DFT results

rev-vdW-DF2 run on titania(B), (100) surface, 11.8 Å slab finished: E_vac − E_VBM = 7.7 eV; vs lab value: TiO2 (phase not stated): ionisation energy = 7.3 eV
HSE06@PBE run on ZrO₂ (zirconium oxide) (space group P4₂/nmc, tetragonal), (100) surface, 5.4 Å slab finished: E_vac − E_VBM = 5.9 eV
LDA run on Pt2Mo-type Ni₂V, (010) surface, 7.0 Å slab finished: DOS within ~0.2 eV of E_F = 1.240 states/eV per atom
PBEsol run on In2PSb (space group R3m), (11-20) surface, 4.4 Å film finished: E_vac − E_VBM = 5.1 eV
revPBE run on WP2 (space group Cmc21), (010) surface, 5.6 Å film finished: DOS within ~0.2 eV of E_F = 0.768 states/eV per atom
LDA run on Al₅GaAs₆ (space group Pmm2, orthorhombic) finished: ΔH_f = -0.5 eV/atom
PBEsol run on ordered Hf₀.₇₅Zr₀.₂₅N (space group Pmmm, orthorhombic) finished: DOS within ~0.4 eV of E_F = 0.289 states/eV per atom
PBEsol run on Cd (cadmium metal) (space group Fm-3m, cubic), (111) surface, 22.7 Å slab finished: average nearest-neighbor distance ⟨d_NN⟩ = 3.066 Å, vertical distance between the film's topmost and bottommost nuclei = 20.14 Å, minimum interatomic distance = 3.054 Å
LDA run on Ti2CN (space group I41/amd), B substituting for C, 25% B finished: DOS within ~0.4 eV of E_F = 0.296 states/eV per atom
TPSS run on Si2CGe (space group R3m), P substituting for C, 1 in 7 (remark: doubtful: it includes the strain energy of another functional's geometry) finished: energy of substitution = -0.7 eV
SevenNet-0+D3(BJ) (machine-learned potential) run on ordered SnS₁.₅Se₀.₅ (space group Pmc2₁, orthorhombic), P_Se defect, 1 in every 4 substituted finished: energy of substitution = 1.1 eV
PBE run on chalcopyrite magnesium silicon arsenide, Liᵢ[0] defect, cell size N_atoms = 32 finished: displacement d_max of the most displaced host atom = 0.189 Å